Computed values

Compound	Case	Functional	Remark	Arithmetic mean of the F-Zn ICOHP over added F atoms bonded to 2 Zn [eV]	ICOBI_avg (F–Zn) for added F with 2 F–Zn bonds
reconstructed, F-bearing fluorinated wurtzite ZnO(10$\bar{1}$0) surface with 1.5 HF/nm² adsorbed	1.34 nm^2 surface supercell	r²SCAN+rVV10	a rebuilt layer, which a real surface needn't reach; from a provisional projection	-1.78	0.20